Computed values

1. Ni6PtFe (P4/mmm, #123), +1.5% uniaxial strain along [001]: DFT (PBE) mean lateral strain ε_lat -0.525 %
2. Zn4LaLiGe4 (P4mm, #99), +1.5% uniaxial strain along [110]: DFT (PBEsol) mean lateral strain ε_lat -0.526 %
3. BaPbZr2O6 (P4/mmm), -0.8% uniaxial strain along [001]: DFT (PBEsol) mean lateral strain ε_lat 0.173 %
4. GeSiO4 (I41md), +2.25% uniaxial strain along [001]: DFT (PBEsol) mean lateral strain ε_lat -0.730 %
5. Zr2Fe3Ge (P63/mmc), +2% uniaxial strain along [0001]: DFT (PBE) mean lateral strain ε_lat -0.403 %
6. ordered Hf0.5Zr0.5O2 (I41/a, #88), -0.5% uniaxial strain along [001]: DFT (PBE) mean lateral strain ε_lat 0.049 %
7. Ga4N3As (P3m1, #156), +3% uniaxial strain along [1-100]: DFT-LDA mean lateral strain ε_lat -0.785 %
8. 15R-SiC (R3m), -0.5% uniaxial strain along [0001]: DFT (PBEsol) mean lateral strain ε_lat 0.047 %
9. Al4CuRu (I422, #97), +0.5% uniaxial strain along [110]: DFT (PBE) mean lateral strain ε_lat -0.154 %
10. YAlGa2N4 (I-4), +0.8% uniaxial strain along [001]: r2SCAN meta-GGA mean lateral strain ε_lat -0.314 %
11. Ag2Ba3 (R-3, #148), +1% uniaxial strain along [11-20]: DFT (PBEsol) mean lateral strain ε_lat -0.250 %
12. Zn2CaP2 (P-3m1, #164), -2% uniaxial strain along [0001]: DFT (PBEsol) mean lateral strain ε_lat 0.377 %
13. CaTi4S8 (R-3m), +1% uniaxial strain along [11-20]: DFT (PBE) mean lateral strain ε_lat -0.239 %
14. TaBiPb2O6 (R-3, #148), -2% uniaxial strain along [11-20]: DFT (PBE) mean lateral strain ε_lat 0.772 %
15. hollandite Ru4KO8, -0.5% uniaxial strain along [001]: DFT (PBE) mean lateral strain ε_lat 0.193 %
16. CdHgSe2 (P3m1), -2.4% uniaxial strain along [1-100]: DFT (PBE) mean lateral strain ε_lat 0.847 %
17. Sn2Ge5Si5 (P3m1), +2% uniaxial strain along [11-20]: DFT (PBE) mean lateral strain ε_lat -0.386 %
18. WMo3N4 (P-6m2), +3% uniaxial strain along [1-100]: DFT-LDA mean lateral strain ε_lat -0.696 %
19. MoNbSe2S2 (P3m1, #156), -1.5% uniaxial strain along [1-100]: PBE+D3(BJ) mean lateral strain ε_lat 0.289 %
20. Mn2BaSb2 (I4/mmm, #139), -2.4% uniaxial strain along [110]: DFT (PBEsol) (remark: not the ground state) mean lateral strain ε_lat 1.045 %
21. Al10CoMo (R-3, #148), -0.5% uniaxial strain along [1-100]: DFT-LDA mean lateral strain ε_lat 0.162 %
22. wurtzite copper(I) chloride (P63mc, #186), -1.6% uniaxial strain along [1-100]: DFT (PBE) mean lateral strain ε_lat 0.600 %
23. 1T-TaS2 (P-3m1), +1% uniaxial strain along [1-100]: PBE+D3(BJ) mean lateral strain ε_lat -0.165 %
24. Ni3Y2LuSb3 (P3m1, #156), +2% uniaxial strain along [11-20]: DFT (PBE) mean lateral strain ε_lat -0.486 %
25. PtSnTaS6 (P3m1, #156), -3% uniaxial strain along [1-100]: rev-vdW-DF2 mean lateral strain ε_lat 0.960 %
26. Sn3GaHf5 (P63/mcm, #193), -1.5% uniaxial strain along [1-100]: DFT (PBEsol) mean lateral strain ε_lat 0.371 %
27. TiMoSe3Te (P21/m, #11), -1% uniaxial strain along [100]: rev-vdW-DF2 mean lateral strain ε_lat 0.364 %
28. Cu10ScSr (P6/mmm, #191), +3% uniaxial strain along [0001]: DFT (PBE) mean lateral strain ε_lat -0.863 %
29. ordered Al0.25Ga0.75N (P3m1, #156), -2.25% uniaxial strain along [11-20]: DFT (PBEsol) mean lateral strain ε_lat 0.547 %
30. MoNbCN (P3m1, #156), +3% uniaxial strain along [1-100]: DFT (PBEsol) mean lateral strain ε_lat -0.784 %
31. Ag10YK (P6/mmm, #191), +0.8% uniaxial strain along [1-100]: DFT (PBEsol) mean lateral strain ε_lat -0.265 %
32. Ti2HfBa3O9 (P4/mmm, #123), +1% uniaxial strain along [001]: DFT (PBE) mean lateral strain ε_lat -0.237 %